Computed values

With r²SCAN, we obtain for MgPdPt2O6 in Cmmm an electronic dielectric constant of 8.58, a vibrational part of the static dielectric constant of 3.84, a refr. index of 2.93, a refractive index anisotropy (Δn) of 0.280, an optical reflectivity at photon energies below E<sub>g</sub> of 0.241 and an electronic polarizability of 19.0 Å³ per formula unit.
With HSE06, we obtain for Sr<sub>3</sub>AsN in Pnma, No. 62 an electronic dielectric constant of 6.74, a refr. index of 2.60, a refractive index anisotropy (Δn) of 0.032, an optical reflectivity at photon energies below E<sub>g</sub> of 0.197 and an electronic polarizability of 20.4 Å³ per formula unit.
With HSE06, we obtain for SrV<sub>2</sub>O(PO<sub>4</sub>)<sub>2</sub> in Pnma, No. 62 an electronic dielectric constant of 3.17, a refr. index of 1.78, a refractive index anisotropy (Δn) of 0.050, an optical reflectivity at photon energies below E<sub>g</sub> of 0.079 and an electronic polarizability of 17.6 Å³ per formula unit.
With r²SCAN, we obtain for Zr2FePdSb2 in I-42d an electronic dielectric constant of 18.4, a vibrational part of the static dielectric constant of 10.7, a refr. index of 4.28, a refractive index anisotropy (Δn) of 0.012, an optical reflectivity at photon energies below E<sub>g</sub> of 0.386 and an electronic polarizability of 24.5 Å³ per formula unit.